First-principles data

We ran DFT-PBEsol on CuAu-ordered Ga2SbAs (P-4m2) and found that its heat of formation is -0.2 eV per atom.
We ran DFT (LDA) on NbTi3Si4 (Pmmm) (+1.5% biaxial strain in the (100) plane) and found that its V/N is 14 A^3/atom.
We ran DFT (LDA) on 2H-CuAlO2 (P63/mmc) and found that its calculated band-gap energy is 2.2 eV.
We ran PBEsol+U on Ta3VO10 (Amm2) (remark: doubtful: the cell's symmetry or starting geometry may have kept it from a lower structure) and found that its calculated band-gap energy is 2.0 eV.